At the DFT-r2SCAN level, ordered Ba2Sn0.5Si0.5O4 (Pm, monoclinic) (remark: doubtful) shows a direction-averaged hole mass m_h (harmonic mean) of 4.955 m_0.